Simulation summary

BiInTe2 (space group R-3m); r2SCAN+rVV10, Reuss's bound at 300 K; Reuss bulk modulus at 300 K by r2SCAN: 32.7 GPa
MgZnSn2O6 (space group R3, rhombohedral); r2SCAN, Reuss's bound at 300 K; Reuss bulk modulus at 300 K by r2SCAN: 153.5 GPa
ScTi3N4 (space group R-3m, rhombohedral); r2SCAN, Reuss's bound at 300 K; Reuss bulk modulus at 300 K by r2SCAN: 262.6 GPa